At the vdW-DF-C09 level, Ga4GeLa2Pd2Si in Pmm2, orthorhombic (1/1 SL) (remark: doubtful: it includes the strain energy of another functional's geometry) shows a ΔEf of -0.74 eV/atom.

According to PET-OMat-S (machine-learned potential), Hf2N3Y in P-3m1, trigonal has a ΔEf of -1.84 eV/atom.

According to vdW-DF-cx, a nanosheet of FI2La (bilayer, 180° twist, I on top of La) has an E_vac − E_VBM of 6.50 eV.

At the r2SCAN level, Ga2HfSn4Zr in Cmmm, orthorhombic (1/1 SL) shows a computed band gap Eg of 0.00 eV.